compound & case & functional & remark & total ionization cross section at an incident electron energy of 10 eV [Å²] & total ionization cross section at an incident electron energy of 12 eV [Å²] & total ionization cross section at an incident electron energy of 15 eV [Å²] & total ionization cross section at an incident electron energy of 20 eV [Å²] & total ionization cross section at an incident electron energy of 30 eV [Å²] & total ionization cross section at an incident electron energy of 50 eV [Å²] \\
\hline
gaseous ZnH(SMe) & name: hydrido(methanethiolato)zinc & binary-encounter-Bethe (BEB) theory on Hartree-Fock orbitals with an ωB97M-V threshold & not checked against measurements & 0.240 & 0.941 & 2.31 & 4.57 & 7.49 & 9.65 \\
gaseous AlH2(hmds) & name: (bis(trimethylsilyl)amido)dihydridoaluminium & binary-encounter-Bethe (BEB) theory on Hartree-Fock orbitals with an ωB97M-V threshold & not checked against measurements & 0.187 & 0.727 & 3.10 & 10.0 & 19.7 & 27.3 \\
gaseous SnMe3(NHMe) & name: trimethyl(methylamido)tin & binary-encounter-Bethe (BEB) theory on Hartree-Fock orbitals with an ωB97M-V threshold & not checked against measurements & 0.359 & 1.02 & 2.54 & 6.78 & 12.7 & 17.3 \\
gaseous AlMe2(OMe) & name: methoxodimethylaluminium & binary-encounter-Bethe (BEB) theory on Hartree-Fock orbitals with an ωB97M-V threshold & not checked against measurements & 0.0273 & 0.340 & 1.43 & 4.42 & 8.74 & 12.3 \\
gaseous Me-amd & name: the neutral radical of the N,N'-dimethylacetamidinato ligand & binary-encounter-Bethe (BEB) theory on Hartree-Fock orbitals with an ωB97M-V threshold & not checked against measurements & 0.0664 & 0.323 & 1.22 & 3.90 & 8.33 & 12.3 \\
gaseous AsCl2(NHMe) & name: dichloro(methylamino)arsine & binary-encounter-Bethe (BEB) theory on Hartree-Fock orbitals with an ωB97M-V threshold & not checked against measurements & 0.0336 & 0.445 & 2.01 & 5.37 & 10.1 & 13.9 \\
gaseous W(O)Me2 & name: dimethyloxotungsten & binary-encounter-Bethe (BEB) theory on Hartree-Fock orbitals with an ωB97M-V threshold & not checked against measurements; Hartree-Fock's electronic state may differ from DFT's; a ground state's spin is unsure & 0.280 & 0.726 & 1.79 & 4.61 & 8.43 & 11.5 \\
gaseous GeBrI3 & name: bromotriiodogermane & binary-encounter-Bethe (BEB) theory on Hartree-Fock orbitals with an ωB97M-V threshold & not checked against measurements & 0.0749 & 1.60 & 5.67 & 11.5 & 17.9 & 21.6 \\
gaseous SiH3(NSi2H6) & name: trisilylamine (TSA) & binary-encounter-Bethe (BEB) theory on Hartree-Fock orbitals with an ωB97M-V threshold & not checked against measurements & 0.0371 & 0.328 & 1.63 & 5.09 & 10.0 & 13.4 \\
gaseous NH2I & name: iodoamine & binary-encounter-Bethe (BEB) theory on Hartree-Fock orbitals with an ωB97M-V threshold & not checked against measurements & 0.138 & 0.887 & 2.09 & 3.90 & 6.12 & 7.62 \\
gaseous NiH2 & name: nickel dihydride & binary-encounter-Bethe (BEB) theory on Hartree-Fock orbitals with an ωB97M-V threshold & not checked against measurements; its ionization threshold is unsure; Hartree-Fock's electronic state may differ from DFT's; a ground state's spin is unsure & 0.00517 & 0.250 & 0.919 & 1.86 & 3.10 & 3.98 \\
gaseous SiF2(NHtBu) & name: (tert-butylamido)difluorosilicon & binary-encounter-Bethe (BEB) theory on Hartree-Fock orbitals with an ωB97M-V threshold & not checked against measurements & 0.187 & 0.451 & 1.28 & 4.17 & 9.47 & 14.5 \\
gaseous AsHEt & name: ethylhydridoarsenic & binary-encounter-Bethe (BEB) theory on Hartree-Fock orbitals with an ωB97M-V threshold & not checked against measurements & 0.259 & 0.870 & 2.12 & 4.41 & 7.55 & 9.80 \\
gaseous AsEt3 & name: triethylarsine & binary-encounter-Bethe (BEB) theory on Hartree-Fock orbitals with an ωB97M-V threshold & not checked against measurements & 0.487 & 1.27 & 3.12 & 7.70 & 14.4 & 19.7 \\
gaseous RuBr2(CO) & name: dibromo(carbonyl)ruthenium & binary-encounter-Bethe (BEB) theory on Hartree-Fock orbitals with an ωB97M-V threshold & not checked against measurements; Hartree-Fock's electronic state may differ from DFT's & 0.0503 & 0.587 & 2.64 & 5.91 & 10.3 & 13.8 \\
gaseous InMe2(OH) & name: hydroxodimethylindium & binary-encounter-Bethe (BEB) theory on Hartree-Fock orbitals with an ωB97M-V threshold & not checked against measurements & 0.0459 & 0.386 & 1.29 & 3.83 & 7.36 & 10.7 \\